Calculated properties

Q: What does MACE-MPA-0 (machine-learned potential) give for a neutral Ru_Ba center (9-fold site) in 6H-perovskite Ba3LaRu2O9 (30-atom cell, from the pure elements)?
A: The E_form is 7.19 eV.

Task: estimate the r2SCAN meta-GGA result for a neutral Vac_Ti center (site 2 of 2) in Ti4SnTe8 (space group R-3m, No. 166) (26-atom cell, from the pure elements) (remark: doubtful).
Answer: E_form 2.98 eV

Q: What does rSCAN give for a neutral Vac_Si center (next to 4 Mo, 6 Si, 1 Ta and 1 Ti) in TiMo2TaSi4 (space group Pmm2, No. 25) (32-atom cell, from the pure elements) (remark: doubtful: it includes the strain energy of another functional's geometry)?
A: The E_form is 1.92 eV.

Task: estimate the HSE06 hybrid DFT result for a neutral La_Ga center in La2Ir3Ga (space group R-3m, No. 166) (24-atom cell, from the pure elements) (remark: doubtful: it includes the strain energy of another functional's geometry).
Answer: E_form 2.46 eV

Q: What does DFT-LDA give for a neutral O_i center in ordered Ag7Sn0.5Ge0.5 (space group Amm2, No. 38) (32-atom cell, from the pure elements) (remark: doubtful: it includes the strain energy of another functional's geometry)?
A: The E_form is -1.15 eV.

Task: estimate the HSE06 hybrid DFT result for a neutral Nb_W center in ordered NbW0.5Mo0.5 (space group P4/mmm, No. 123) (32-atom cell, from the pure elements) (remark: doubtful: it includes the strain energy of another functional's geometry).
Answer: E_form 0.05 eV

Task: estimate the DFT (PBEsol) result for a neutral Vac_O center (next to 1 Mn and 1 Ta) in Ba4MnTaO8 (space group Cmmm, No. 65) (28-atom cell, from the pure elements).
Answer: E_form 5.32 eV

Q: What does optB86b-vdW give for a neutral As vacancy (site 2 of 2) in Ga6P2As3Sb (space group Pmm2) (24-atom cell, from the pure elements) (remark: doubtful: it includes the strain energy of another functional's geometry)?
A: The E_form is 2.55 eV.

Task: estimate the DFT (PBEsol) result for a neutral P vacancy (site 2 of 2) in Al7P2As3Sb2 (space group R3m) (56-atom cell, from the pure elements).
Answer: E_form 3.09 eV

Q: What does r2SCAN meta-GGA give for a neutral Al_Ge center in Fe2AlGe (space group P4/mmm, No. 123) (32-atom cell, from the pure elements) (remark: doubtful: the cells may be in different spin or electronic states, so their differences needn't come from the stated change)?
A: The E_form is -1.14 eV.

Task: estimate the HSE06 hybrid DFT result for a neutral O interstitial in La3MnGaS7 (space group P63) (24-atom cell, from the pure elements) (remark: not the ground state; doubtful: it includes the strain energy of another functional's geometry).
Answer: E_form -0.70 eV

Task: estimate the r2SCAN meta-GGA result for a neutral Vac_Mg center in MgScRh4 (space group F-43m, No. 216) (24-atom cell, from the pure elements) (remark: doubtful: it includes the strain energy of another functional's geometry).
Answer: E_form 2.77 eV

Task: estimate the r2SCAN+SOC result for a neutral Pd vacancy in V3PdCu (space group I4mm) (25-atom cell, from the pure elements) (remark: doubtful: it includes the strain energy of another functional's geometry).
Answer: E_form 2.02 eV

Task: estimate the MACE-MPA-0 (machine-learned potential) result for a neutral Cu_Ca center in Ca2CoCuN2 (space group Pmmm, No. 47) (24-atom cell, from the pure elements).
Answer: E_form 3.22 eV

Task: estimate the DFT (PBEsol) result for a neutral Sn_Se center (next to 3 Ca, 1 Mn and 2 Sn) in Ca2MnSnSe4 (space group P2/m, No. 10) (32-atom cell, from the pure elements).
Answer: E_form 3.22 eV

Task: estimate the r2SCAN+rVV10 result for a neutral Vac_Se center in MnHgSe2 (space group P6_3/mmc, No. 194) (32-atom cell, from the pure elements).
Answer: E_form 1.26 eV

Task: estimate the r2SCAN meta-GGA result for a neutral H_i center in CuIrGeS4 (space group Imma, No. 74) (28-atom cell, from the pure elements).
Answer: E_form 1.43 eV

Task: estimate the r2SCAN meta-GGA result for a neutral Nb_Ti center (site 2 of 2) in ordered TiTa0.25Nb0.75C2 (space group C2/m, No. 12) (48-atom cell, from the pure elements).
Answer: E_form 0.79 eV

Task: estimate the MS-B86bl result for a neutral Nb_Co center in Nb3Co (space group Pm-3n, No. 223) (32-atom cell, Nb-rich) (remark: doubtful: it includes the strain energy of another functional's geometry).
Answer: E_form 0.56 eV

Task: estimate the PET-OMAD-S (machine-learned potential) result for a neutral Ag_i center in AgAuS2 (space group C2/m, No. 12) (36-atom cell, from the pure elements).
Answer: E_form 0.19 eV

Q: What does r2SCAN+rVV10 give for a neutral H_i center in AsP3 (space group R3, No. 146) (36-atom cell, As-rich)?
A: The E_form is 1.00 eV.

Task: estimate the DFT (PBEsol) result for a neutral Vac_O center (next to 2 Fe) in BaLa4FeCu4O13 (space group P4/m, No. 83) (46-atom cell, from the pure elements).
Answer: E_form 2.87 eV

Task: estimate the r2SCAN+D3(BJ) result for a neutral Vac_Se center (site 1 of 8) in ordered Hf0.5Zr0.25Ti0.25Se2 (space group P3m1, No. 156) (36-atom cell, from the pure elements).
Answer: E_form 4.06 eV

Task: estimate the optPBE-vdW result for a neutral Vac_Mn center (site 3 of 3) in BaMnO3 (space group R3m, No. 160) (30-atom cell, from the pure elements) (remark: doubtful: it includes the strain energy of another functional's geometry).
Answer: E_form 5.98 eV

Task: estimate the r2SCAN meta-GGA result for a neutral O vacancy (next to 2 Co and 1 Ni) in Co3Ni2O8 (space group C2/m) (26-atom cell, from the pure elements).
Answer: E_form 2.43 eV

Task: estimate the PET-OMAD-S (machine-learned potential) result for a neutral Sb_Pt center (site 1 of 3) in Ba2Pt4Ga3Sb (space group C222, No. 21) (30-atom cell, from the pure elements).
Answer: E_form 0.78 eV

Q: What does r2SCAN+rVV10 give for a neutral Vac_Te center (site 7 of 7) in ordered WS0.25Te1.75 (space group P3m1, No. 156) (36-atom cell, from the pure elements)?
A: The E_form is 2.70 eV.

Q: What does SevenNet-l3i5+D3(BJ) (machine-learned potential) give for a neutral Vac_Cd center (4-fold site) in Cd2Sn3ZnO6 (space group Cm, No. 8) (24-atom cell, from the pure elements)?
A: The E_form is 1.46 eV.

Q: What does r2SCAN+SOC give for a neutral Sb_Ir center (site 3 of 3) in Sr2Ir4SnSb3 (space group P-4m2, No. 115) (30-atom cell, from the pure elements) (remark: doubtful: it includes the strain energy of another functional's geometry)?
A: The E_form is 1.73 eV.

Q: What does rev-vdW-DF2 give for a neutral Vac_In center (site 1 of 5) in Ba2AgIn7 (space group P-4m2, No. 115) (30-atom cell, from the pure elements) (remark: doubtful: it includes the strain energy of another functional's geometry)?
A: The E_form is 0.46 eV.

Q: What does HSE06 hybrid DFT give for a neutral Vac_Ag center in La2AgAl7 (space group P4mm, No. 99) (40-atom cell, from the pure elements) (remark: doubtful: it includes the strain energy of another functional's geometry)?
A: The E_form is 1.10 eV.

Task: estimate the DFT (PBEsol) result for a neutral Cu-on-Al antisite (site 2 of 4) in Rh2CuAgAl8 (space group P-1) (24-atom cell, from the pure elements).
Answer: E_form -0.26 eV